DFT results

formula, space group, system, theory, theoretical E_g [eV]
trigonal CdMg₂O₃, P3̄m1, biaxially strained by -1.6% in the (101̄0) plane, revM11, 9.6